Calculated properties

HSE06 run on monoclinic Na2MgSnS4 (space group P2/m, monoclinic) finished: calculated bandgap = 1.6 eV
r2SCAN run on tetragonal ThMn2Ge2 (space group I4/mmm, tetragonal) finished: calculated bandgap = 0.0 eV
HSE06 run on rhombohedral BaNdO(BO3) (space group R32, rhombohedral) (remark: 4f levels left out) finished: calculated bandgap = 4.8 eV
HSE06 run on orthorhombic Ba2SiO4 (space group Pnma) finished: calculated bandgap = 6.4 eV
PBEsol run on triclinic ScMgP8 (space group P-1, triclinic) finished: calculated bandgap = 0.0 eV
r2SCAN run on trigonal YInTeO6 (space group P321, trigonal) finished: calculated bandgap = 3.4 eV
HSE06 run on tetragonal LuSF (space group P4/nmm, tetragonal) finished: calculated bandgap = 2.4 eV
r2SCAN+rVV10 run on rhombohedral InSnI3 (space group R-3, rhombohedral) finished: calculated bandgap = 1.4 eV